PBEsol+D3(BJ) predicts that a neutral Bi_Sb center in BiSbTe₃ (#2) (pure-element reservoirs, 30-atom supercell) (remark: doubtful: it includes the strain energy of another functional's geometry) has an energy of formation of -0.30 eV.
PET-MAD-S 1.6 (machine-learned potential) gives a neutral Cᵢ center in lanthanum hexaboride (#221) (supercell of 28 atoms, under lanthanum-rich conditions) an energy of formation of 3.89 eV.
rVV10 gives a neutral V_Pt center in PtPdTe₄ (#14) (pure-element reservoirs, 24-atom supercell) (remark: doubtful) an energy of formation of 0.84 eV.
RPBE predicts that a neutral Geᵢ center in β-trigermanium tetranitride (#176) (supercell of 28 atoms, under germanium-rich conditions) (remark: doubtful: it includes the strain energy of another functional's geometry) has an energy of formation of 5.18 eV.
DFT-r2SCAN predicts that a neutral Tl vacancy in TlI (I4/mmm) (under +1% of biaxial strain in the (001) plane, 32-atom cell, I-rich) (remark: doubtful: it includes the strain energy of another functional's geometry) has an energy of formation of 0.35 eV.
DFT-PBEsol predicts that a neutral V_Ge center in Cu2Sb-type manganese aluminum germanide (pure-element reservoirs, 24-atom supercell) has an energy of formation of 2.34 eV.
DFT-PBEsol predicts that a neutral Ni_Fe center in FePdNi₂ (#123) (pure-element reservoirs, 32-atom supercell) has an energy of formation of 0.39 eV.
DFT-PBEsol gives a neutral Sᵢ center in strontium disulfide (#140) (supercell of 24 atoms, under sulfur-rich conditions) an energy of formation of 1.53 eV.
DFT-PBE gives a neutral Mo vacancy in HfMoPb2S4 (P-6m2) (32-atom cell, from the pure elements) (remark: doubtful: it includes the strain energy of another functional's geometry) an energy of formation of 3.25 eV.
DFT-PBE predicts that a neutral V_Zn center (site 3 of 3) in CdZnO₂ (#8) (pure-element reservoirs, 36-atom supercell) has an energy of formation of 5.19 eV.
r2SCAN+D3(BJ) predicts that a neutral Se vacancy (site 1 of 4) in Bi3Sb3Se4S2 (P3m1) (36-atom cell, from the pure elements) has an energy of formation of 1.47 eV.
DFT-PBEsol gives a neutral V_O center (site 3 of 3) in HfTi₃O₈ (#12) (pure-element reservoirs, 36-atom supercell) an energy of formation of 4.88 eV.